Calculated properties

Within HSE06, copper in an interstitial position in gallium(III) antimonide-I (remark: the guest may have taken a host atom's site) is found to have a nearest-neighbour Cu–Ga distance, charge state -1 of 2.43 Å.